r2SCAN+rVV10 run on Ga-substituted m-phase ZrO2 (P21/c) with a Ga cation fraction of 12.5% and a compensating O-vacancy fraction of 3.12%, εxx = εyy = -2% referred to the polar phase's (001) plane, this phase's own lowest-energy orientation, one SQS realization, Zr28Ga4O62 finished: effective coordination number of gallium = 5.5, mean bond length at Ga sites = 1.977 angstrom, effective coordination number of zirconium = 6.4, mean bond length at Zr sites = 2.118 angstrom, effective coordination number of oxygen = 3.3, mean bond length at O sites = 2.097 angstrom